DD-PBE0 on HSE06 geometries gives the Cd_Ga–Va_N complex in hexagonal GaN (charge +1, spin 1/2, about Cs symmetry, nucleus: Ga with 4 N at 1.93 to 1.99 Å, 6.23 Å from the atom with the most spin, mean of 2 alike) (remark: this charge is never the stable one; rough, as it's sensitive to the k-mesh; the isotropic part lacks core polarization) a gallium-69 contact hyperfine constant of 23.4 MHz and a dipolar hyperfine coupling T(⁶⁹Ga) (A∥ = A_iso + 2T) of 1.47 MHz.